Task: estimate the the Bethe-Salpeter equation (on r²SCAN's bands) result for B<sub>4</sub>O<sub>3</sub>N<sub>2</sub> (P2<sub>1</sub>/m, no. 11).
Answer: E<sub>b</sub>^BSE (lowest singlet exciton) 1.228 eV, E(first bright exciton) − E(S<sub>1</sub>) 89 meV, energy of the first non-dark singlet exciton relative to the lowest singlet 89 meV, total oscillator strength density of the lowest-lying bright exciton 6.63 per nm³, oscillator strength f of the lowest-energy bright exciton, maximized over light polarization 19.9 per nm³ and exciton singlet–triplet splitting 192.1 meV

Q: What does the Bethe-Salpeter equation (on r²SCAN's bands) give for WInYBaO<sub>6</sub> (R3m, no. 160)?
A: The E<sub>b</sub>^BSE (lowest singlet exciton) is 0.396 eV, the exciton singlet–triplet splitting is 111.5 meV, the oscillator strength f of the lowest-energy bright exciton, maximized over light polarization is 0.8 per nm³, the total oscillator strength density of the lowest-lying bright exciton is 0.77 per nm³, the energy of the first non-dark singlet exciton relative to the lowest singlet is 191 meV and the E(first bright exciton) − E(S<sub>1</sub>) is 191 meV.

Q: What does the Bethe-Salpeter equation (on r²SCAN's bands) give for KIn<sub>4</sub>P<sub>4</sub>F<sub>24</sub>I (I4, no. 79) (gap: G0W0)?
A: The E<sub>b</sub>^BSE (lowest singlet exciton) is 1.484 eV, the E(first bright exciton) − E(S<sub>1</sub>) is 0.000 meV, the energy of the first non-dark singlet exciton relative to the lowest singlet is 0.000 meV, the total oscillator strength density of the lowest-lying bright exciton is 1.10 per nm³, the oscillator strength f of the lowest-energy bright exciton, maximized over light polarization is 3.3 per nm³ and the exciton singlet–triplet splitting is 1066.1 meV.

Task: estimate the the Bethe-Salpeter equation (on r²SCAN's bands) result for Be<sub>2</sub>BCON<sub>3</sub> (P1, no. 1).
Answer: E<sub>b</sub>^BSE (lowest singlet exciton) 1.027 eV, E(first bright exciton) − E(S<sub>1</sub>) 0.000 meV, energy of the first non-dark singlet exciton relative to the lowest singlet 0.000 meV, total oscillator strength density of the lowest-lying bright exciton 7.25 per nm³, oscillator strength f of the lowest-energy bright exciton, maximized over light polarization 21.8 per nm³ and exciton singlet–triplet splitting 569.7 meV

Task: estimate the the Bethe-Salpeter equation (on r²SCAN's bands) result for Nb<sub>4</sub>CaNa<sub>2</sub>O<sub>8</sub> (P2/c, no. 13).
Answer: E<sub>b</sub>^BSE (lowest singlet exciton) 0.189 eV

Task: estimate the the Bethe-Salpeter equation (on r²SCAN's bands) result for MgKHF<sub>2</sub> (P-3m1, no. 164).
Answer: E<sub>b</sub>^BSE (lowest singlet exciton) 1.604 eV, exciton singlet–triplet splitting 504.2 meV, oscillator strength f of the lowest-energy bright exciton, maximized over light polarization 13.5 per nm³, total oscillator strength density of the lowest-lying bright exciton 8.99 per nm³, energy of the first non-dark singlet exciton relative to the lowest singlet 0.000 meV and E(first bright exciton) − E(S<sub>1</sub>) 0.000 meV

Task: estimate the the Bethe-Salpeter equation (on r²SCAN's bands) result for AlTl<sub>2</sub>KF<sub>6</sub> (Fm-3m, no. 225).
Answer: E<sub>b</sub>^BSE (lowest singlet exciton) 0.794 eV, E(first bright exciton) − E(S<sub>1</sub>) 0.000 meV, energy of the first non-dark singlet exciton relative to the lowest singlet 0.000 meV, total oscillator strength density of the lowest-lying bright exciton 11.73 per nm³, oscillator strength f of the lowest-energy bright exciton, maximized over light polarization 11.7 per nm³ and exciton singlet–triplet splitting 829.9 meV

Task: estimate the the Bethe-Salpeter equation (on r²SCAN's bands) result for Ba3WN4 (I-43m).
Answer: E<sub>b</sub>^BSE (lowest singlet exciton) 0.204 eV, exciton singlet–triplet splitting 18.9 meV, oscillator strength f of the lowest-energy bright exciton, maximized over light polarization 0.7 per nm³, total oscillator strength density of the lowest-lying bright exciton 0.68 per nm³, energy of the first non-dark singlet exciton relative to the lowest singlet 3 meV and E(first bright exciton) − E(S<sub>1</sub>) 3.0 meV

Task: estimate the the Bethe-Salpeter equation (on r²SCAN's bands) result for HfPbCl<sub>6</sub> (P4<sub>2</sub>/m, no. 84).
Answer: E<sub>b</sub>^BSE (lowest singlet exciton) 1.104 eV, exciton singlet–triplet splitting 71.5 meV, oscillator strength f of the lowest-energy bright exciton, maximized over light polarization 4.9 per nm³, total oscillator strength density of the lowest-lying bright exciton 1.64 per nm³, energy of the first non-dark singlet exciton relative to the lowest singlet 147 meV and E(first bright exciton) − E(S<sub>1</sub>) 147 meV

Task: estimate the the Bethe-Salpeter equation (on r²SCAN's bands) result for AgRb<sub>2</sub>AsSe<sub>4</sub> (Fddd, no. 70).
Answer: E<sub>b</sub>^BSE (lowest singlet exciton) 0.452 eV and energy of the first non-dark singlet exciton relative to the lowest singlet 0.000 meV

Q: What does the Bethe-Salpeter equation (on r²SCAN's bands) give for ScOBr (Pmmn, no. 59)?
A: The E<sub>b</sub>^BSE (lowest singlet exciton) is 0.737 eV, the E(first bright exciton) − E(S<sub>1</sub>) is 4 meV, the energy of the first non-dark singlet exciton relative to the lowest singlet is 4 meV, the total oscillator strength density of the lowest-lying bright exciton is 2.45 per nm³, the oscillator strength f of the lowest-energy bright exciton, maximized over light polarization is 7.3 per nm³ and the exciton singlet–triplet splitting is 103.7 meV.

Task: estimate the the Bethe-Salpeter equation (on r²SCAN's bands) result for (B3P4H16)(BF4) (P1).
Answer: E<sub>b</sub>^BSE (lowest singlet exciton) 1.558 eV, E(first bright exciton) − E(S<sub>1</sub>) 0.000 meV, energy of the first non-dark singlet exciton relative to the lowest singlet 0.000 meV, total oscillator strength density of the lowest-lying bright exciton 3.99 per nm³, oscillator strength f of the lowest-energy bright exciton, maximized over light polarization 12.0 per nm³ and exciton singlet–triplet splitting 680.8 meV

Q: What does the Bethe-Salpeter equation (on r²SCAN's bands) give for NH<sub>4</sub>Al<sub>6</sub>(C<sub>3</sub>H<sub>6</sub>ON<sub>5</sub>)F<sub>20</sub>·H<sub>2</sub>O (P1, no. 1) (gap: G0W0)?
A: The E<sub>b</sub>^BSE (lowest singlet exciton) is 2.501 eV, the E(first bright exciton) − E(S<sub>1</sub>) is 631 meV, the energy of the first non-dark singlet exciton relative to the lowest singlet is 192 meV, the total oscillator strength density of the lowest-lying bright exciton is 0.27 per nm³, the oscillator strength f of the lowest-energy bright exciton, maximized over light polarization is 0.8 per nm³ and the exciton singlet–triplet splitting is 1257.6 meV.

Q: What does the Bethe-Salpeter equation (on r²SCAN's bands) give for CaO<sub>2</sub> (C2/c, no. 15) (gap: G0W0)?
A: The E<sub>b</sub>^BSE (lowest singlet exciton) is 1.942 eV, the E(first bright exciton) − E(S<sub>1</sub>) is 1341 meV, the energy of the first non-dark singlet exciton relative to the lowest singlet is 0.000 meV, the total oscillator strength density of the lowest-lying bright exciton is 0.24 per nm³, the oscillator strength f of the lowest-energy bright exciton, maximized over light polarization is 0.7 per nm³ and the exciton singlet–triplet splitting is 1100.9 meV.

Q: What does the Bethe-Salpeter equation (on r²SCAN's bands) give for Ti<sub>3</sub>Ca<sub>2</sub>O<sub>8</sub> (C2/m, no. 12) (gap: G0W0)?
A: The E<sub>b</sub>^BSE (lowest singlet exciton) is 0.930 eV, the E(first bright exciton) − E(S<sub>1</sub>) is 74 meV, the energy of the first non-dark singlet exciton relative to the lowest singlet is 41 meV, the total oscillator strength density of the lowest-lying bright exciton is 0.35 per nm³, the oscillator strength f of the lowest-energy bright exciton, maximized over light polarization is 1.1 per nm³ and the exciton singlet–triplet splitting is 98.4 meV.

Task: estimate the the Bethe-Salpeter equation (on r²SCAN's bands) result for CsSbH (C2/m, no. 12).
Answer: E<sub>b</sub>^BSE (lowest singlet exciton) 0.923 eV, E(first bright exciton) − E(S<sub>1</sub>) 588 meV, energy of the first non-dark singlet exciton relative to the lowest singlet 0.000 meV and exciton singlet–triplet splitting 374.7 meV